Calculated properties

[r2SCAN meta-GGA] bismuth neptunium nitride (BiNpN) (P4/nmm): Np–N nearest-neighbor distance = 2.29 Å, distance between nearest bismuth atoms = 3.18 Å